Computed values

gas-phase dissociative ionization e⁻ + ZrCp(NH2)3 → Zr(NH2)3 + Cp⁺ + 2 e⁻; r²SCAN-D4//ωB97X-D3(BJ) (remark: not checked against measurements); thermodynamic threshold energy at 0 K: 12.07 eV
Al-terminated θ-CuAl2(001) surface with one Al atom at 4.7 Å depth replaced by Cu; rev-vdW-DF2; height h of Cu above the top atoms of the bare surface: -4.66 Å; distance of Cu from the ideal lattice position: 0.06 Å; Cu–Al nearest-neighbour distance: 2.59 Å; r(Cu–Cu) to the nearest neighbouring Cu atom: 2.60 Å; Bader charge on Cu: -0.40 e; maximal displacement magnitude among host atoms: 0.13 Å
amorphous indium-zinc oxide (1:1 In:Zn), Zn atom (bonded to 4 O at 1.91 to 1.97 Å), undefected host, quenched structure no. 4; HSE06 on r²SCAN geometries (remark: such values missed their lab check; a learned potential made the glass); electric quadrupole interaction constant C_Q(⁶⁷Zn): 24.4 MHz
amorphous form of In2O3, In atom (bonded to 5 O; 3.18 Å from the defect) at interstitial H (charge +1; as a hydroxyl; nearest metals In at 2.6 Å, In at 2.8 Å, In at 2.9 Å, In at 3.2 Å and In at 3.3 Å); r²SCAN (remark: such values missed their lab check, which had only other elements; a learned potential made the glass; the sign means little, as η is near 1); ¹¹⁵In NQCC (C_Q): -172 MHz; EFG asymmetry parameter η: 0.92
adsorbed Ta(NH2)(HF)F2 species on the N-terminated (10-11) facet of ε-phase TaN; rev-vdW-DF2 (remark: this method missed its lab check; some starts fell apart, so it may be short-lived); E_f (vs. Ta(s), HF(g), NH3(g), H2(g)): -5.43 eV
gas-phase ligand-exchange reaction Ti(CH3)Cl3 + BH3 → TiHCl3 + BH2CH3; ωB97M-V//ωB97X-D3(BJ) (remark: not checked against measurements); heat of reaction ΔH at 298 K: 1.5 kJ mol⁻¹; Gibbs free energy of reaction at 100 °C and 1 bar: -6.6 kJ mol⁻¹; Gibbs free energy of reaction at 200 °C and 1 bar: -8.6 kJ mol⁻¹; Gibbs free energy of reaction at 300 °C and 1 bar: -10.5 kJ mol⁻¹; Gibbs free energy of reaction at 400 °C and 1 bar: -12.4 kJ mol⁻¹
N + Sb system (two neutral atoms in free space), positive sign corresponds to δ+ on Sb, lowest electronic state obtained; scalar-relativistic r²SCAN; μ at 1 Å separation: -1.14 D; μ at 1.1 Å separation: 0.67 D; μ at 1.2 Å separation: 1.76 D; μ at 1.3 Å separation: 2.44 D; μ at 1.4 Å separation: 2.88 D; μ at 1.5 Å separation: 3.17 D
acidic Ga–As hydrolysis (cluster: GaCl2(H2O)-AsH2, model for: GaAs, etchant: aq. H3O⁺), 3 extra explicit H2O, [etchant] = 1 M, hydrolysis pathway; r²SCAN-D4/SMD//B3LYP-D4 (remark: this method missed its lab check; the change with temperature is unreliable; the metal has fewer neighbors than in many solids, so may react far more easily than its film; the metal may hold too few waters; ωB97M-V's barriers on metals are below measured ones); log₁₀(k_TST/s⁻¹) per bond (80 °C, [etchant] = 1 M): 3.8; log₁₀(k_TST/s⁻¹) per bond (160 °C, [etchant] = 1 M): 3.5
brookite TiO2 with 3 Ce for Ti in 8 formula units, one quasi-random cell, stress-free; DFT-LDA (remark: the same calculation in r2SCAN+rVV10 missed its lab check; the brookite cell is partly reconstructed; these methods wrongly put other TiO2 phases below rutile; the brookite cell's phonons weren't tested); relative energy (rutile = 0): -112.2 meV per formula unit
the gas-phase reaction CoCp(CO)2 + HF → CoF(CO)2 + CpH; ωB97M(2)//PBE0-D3(BJ) (remark: not checked against measurements; the saddle lies below the separated products; far from the other functionals; the products need a change of spin; the barrier from the reactants' complex may be much higher); one-step barrier height in enthalpy at 298 K with respect to the free reactants: 199.1 kJ mol⁻¹
α-cristobalite SiO2(101) with 4.9 single silanols per nm², band of the O-H stretch of hydrogen-bonded OH bonded to Si (one mode per cell) at the reacting site after the step O-H* + RuCp2 → O-Ru(C5H5)* + CpH, 1.6 nm² cell; r²SCAN+rVV10 (remark: not checked against measurements; the product may have lower forms); infrared intensity I_⊥ (per cell, field perpendicular to the surface plane): 17 km/mol
the reaction Al(CH2CHCH2)I2* → Al(CH2CHCH2)I* + I* on Al/Rh-terminated RhAl(110); r²SCAN+rVV10//rev-vdW-DF2 (remark: the same calculation in rev-vdW-DF2 missed its lab check; the top lies below the separated reactants or products); E_TS − E_IS, with the adsorbed reactant as initial state: -0.01 eV; transition-state energy referenced to the vapour-phase reactant: -3.87 eV
hydrogenated amorphous silicon nitride (SiN:H) with 20% H (modelled as Si44N62H26), one CH4 molecule, at one cell's bottleneck, in a ring of 6 Si and 6 N atoms, centred 1.77 Å from the nearest atom of the undisturbed glass, closest contact H to H 1.62 Å, at the transition state; r²SCAN+rVV10 (remark: the glass is a bond-switching model); 13th largest harmonic wavenumber of the guest species with the host immobilized: 430 cm⁻¹; 14th largest harmonic wavenumber of the guest species with the host immobilized: 300 cm⁻¹
wurtzite ZnO in P63mc, no. 186, Cu on the Zn site; DD-RSH-CAM (remark: less sure for a partly filled d or f shell; the host's gap may be too wide; this method missed its lab check); E(+/0) - E_VBM: 0.58 eV; E_CBM - E(+/0): 3.36 eV
rutile SnO2 in P42/mnm, no. 136, Fe on the Sn site, charge 0, spin 2, about D2h symmetry, nucleus: O with 1 Fe at 1.91 Å and 2 Sn at 2.11 to 2.12 Å, 1.91 Å from the atom with the most spin, mean of 4 alike; DD-PBE0 on HSE06 geometries; a_iso(¹⁷O): -6.01 MHz; axial component of the ¹⁷O hyperfine tensor, (A∥ − A_iso)/2: 3.05 MHz; ¹⁷O quadrupolar coupling constant C_Q: 7.23 MHz; ∫(ρ↑ − ρ↓) dV over the atom's Voronoi cell: -0.003 electrons
gas-phase dissociation RhCp(C2H4)(CO)⁺ → RhCp(CO)⁺ + C2H4; ωB97M-V//ωB97X-D3(BJ) (remark: not checked against measurements); dissociation energy at 0 K: 1.60 eV
gas-phase reaction Si(CH3)3(OC(CF3)(CHC(CF3)(O))) → Si(CH3)3(OH) + CF3CCC(CF3)O; CCSD(T)//PBE0-D3(BJ) (remark: not checked against measurements); ΔH_rxn at 298 K: 173.3 kJ mol⁻¹
the gas-phase reaction GaMe2Et → GaMe2 + Et; a collision-limit estimate on ωB97M-V//PBE0-D3(BJ) (remark: not checked against measurements); maximum possible log10 k∞ at 200 °C, k∞ in s⁻¹: -13.3; maximum possible log10 k∞ at 300 °C, k∞ in s⁻¹: -7.6; maximum possible log10 k∞ at 400 °C, k∞ in s⁻¹: -3.6
gas-phase EI fragmentation pathway RuFCl3 + e⁻ → RuCl3 + F⁺ + 2e⁻; CCSD(T)//ωB97X-D3(BJ) (remark: not checked against measurements; some of this molecule's thresholds have a large triples correction; a ground state's spin is unsure); thermodynamic threshold energy at 0 K: 20.51 eV
amorphous Nb2O5 network, reaction Nb-O + H2O → Nb-OH + H-O of one molecule with one Nb-O bond, at the bond giving the lowest saddle point located; r²SCAN+rVV10 (remark: barely checked against measurements; a learned potential made the glass; probably about 0.2 eV too low, to judge by coupled cluster on molecules; the search is unsure in glasses with a metal; the molecule may have easier ways to react; the attacked bond doesn't fully break); barrier to reaction from the molecule's energetically most favourable state beside the bond: 0.72 eV
F⁻-mediated splitting of TiF3-OTi(OH)3 (TiO2 model cluster) at its Ti–O bond under aqueous conditions, 3 additional explicit waters, etchant concentration 1 mol/L, via initial coordination of the entering group to the metal; LC-ωPBE-D3(BJ)/SMD//B3LYP-D4 (remark: this method missed its lab check; the metal has fewer neighbors than in many solids, so may react far more easily than its film; the metal may hold too few waters; ωB97M-V's barriers on metals are below measured ones; forms with a further bridge, which can be much lower, were left out); ΔG‡(25 °C, largest rise from reactants or any earlier minimum): 44.1 kJ mol⁻¹; log₁₀(k_TST/s⁻¹) per bond (25 °C, [etchant] = 1 M): 5.1
interstitial C at the (131) twin boundary in C54 TiSi2, one solute atom per 0.73 nm², with a the shortest axis and c the longest; r²SCAN (remark: not checked against measurements); Rice-Wang ΔW_sep per solute, most favorable free-surface site on either side of the fracture (< 0 embrittling): -0.12 eV; change in work of separation per unit area (solute at its most stable site on either fracture surface): -0.03 J/m²; free surface segregation energy E_seg (bulk TiSi2 interstitial reference, solute in its lowest-energy site on either fracture surface, exothermic negative): -1.40 eV
clean Ru(0001) compared with amorphous SiO2 with an OH density of 4.1 nm⁻², initial uptake of tricarbonyl(2,3-dimethylbutadiene)ruthenium after the inhibitor bis(dimethylamino)dimethylsilane (100 Pa; a layer with a one-molecule gap in each cell wherever it stays), precursor partial pressure 10 Pa; transition-state theory on rev-vdW-DF2//r²SCAN+rVV10 (no better than guessing on published processes) (remark: this method missed its lab check on sticking probabilities; first steps on ideal surfaces, not a film's selectivity; one patch of a glass that a learned potential made; the slab has a lower form; this approach missed its lab check on selectivity; uptake on Ru(0001) may be too high; uptake on SiO2 may be too high); log10 of the ratio of the uptake rate on Ru(0001) to that on SiO2 at 150 °C: 24.6; log10 of the ratio of the uptake rate on Ru(0001) to that on SiO2 at 250 °C: 21.3
cyclo[C(C)CCC(C)CHCH](ads) → CCCHCHC(C)CC(ads) on Ru(10-15); harmonic transition-state theory on rev-vdW-DF2 (remark: this method missed its lab check on barriers); log₁₀ of the forward rate constant k_f (s⁻¹) at 200 °C: 1.3; log₁₀ of the forward rate constant k_f (s⁻¹) at 300 °C: 3.5; log₁₀ of the forward rate constant k_f (s⁻¹) at 400 °C: 5.1; base-10 logarithm of the reverse reaction rate constant in s⁻¹ at 300 °C: -1.7
clean Al(111) surface after uptake of 1.2 O atoms/nm², lateral cell area of 0.83 nm²; rev-vdW-DF2//r²SCAN+rVV10 (remark: r2SCAN+rVV10 missed its lab check on level shifts); E_vac − E_F: 4.21 eV; change in work function from the unmodified surface: -0.03 eV
cubic diamond (C), Cu on a lattice site, charge +1, spin 1, about C3v symmetry, nucleus: C with 4 C at 1.52 to 1.55 Å and 1 Cu at 2.48 Å, 2.48 Å from the atom with the most spin, mean of 3 alike; r²SCAN on HSE06 geometries; ∫(ρ↑ − ρ↓) dV over the atom's Voronoi cell: -0.001 electrons
clean InN (10-10), reaction Mg (adatom) + In (top layer) → Mg (top layer) + In (adatom) (an adatom's exchange into the top layer), 1.61 nm² slab cell; HSE06-D3(BJ)//r²SCAN+rVV10 (remark: not checked against measurements); reaction energy (negative = exothermic): -0.98 eV; reaction energy to the product at the most stable site found: -1.38 eV
gaseous Ge(CH2tBu)Cl3, name: trichloro(neopentyl)germane; binary-encounter-Bethe (BEB) theory on Hartree-Fock orbitals with an ωB97M-V threshold (remark: not checked against measurements); total ionisation cross section σ_ion for 100 eV electrons: 23.4 Å²; total ionisation cross section σ_ion for 200 eV electrons: 18.4 Å²; total ionisation cross section σ_ion for 500 eV electrons: 10.6 Å²; total ionisation cross section σ_ion for 1000 eV electrons: 6.41 Å²
gas-phase reaction CoCl2(CO) → CoCl2 + CO; PBE0-D3(BJ) (remark: a ground state's spin is unsure); Co-L bond length in the reactant (L = leaving ligand, bound through C): 2.037 Å; total Wiberg-Mayer bond index to the leaving ligand: 0.38; relaxed bond stiffness (inverse compliance) of the bond being cleaved: 78 N/m; net Bader charge on the leaving group in the reactant: 0.04 e; electronic dissociation energy to unrelaxed fragments: 67 kJ mol⁻¹
H-covered AlN(000-1), reaction Ga(C2H5)3(g) + H* → Ga(C2H5)2* + C2H6(g) (exchange with a surface group; the molecule's C atom bonds to the surface group's H atom, and the rest of the molecule stays on the surface) at a surface N atom, H on three top atoms in four, 1.00 nm² cell; transition-state theory on rev-vdW-DF2//r²SCAN+rVV10 (remark: not checked against measurements); base-10 logarithm of the rate constant (s⁻¹) at 1100 °C, with the adsorbed state as the initial state: 9.4; base-10 logarithm of the rate constant (s⁻¹) at 1350 °C, with the adsorbed state as the initial state: 10.0; base-10 logarithm of the rate constant (s⁻¹) at 1600 °C, with the adsorbed state as the initial state: 10.4
monoclinic HfO2 in P21/c, no. 14, interstitial Ti, charge +4, atom: Ti with 5 O at 1.83 to 1.97 Å and 2 Hf at 2.62 to 2.83 Å, part of the defect; r²SCAN; ground-state Bader charge of Ti: 2.13 e
amorphous form of InGaZnO4, In atom (bonded to 5 O at 2.03 to 2.54 Å), undefected host, quenched structure no. 5; HSE06 on r²SCAN geometries (remark: such values missed their lab check, which had only other elements; a learned potential made the glass); ¹¹⁵In NQCC (C_Q): 199 MHz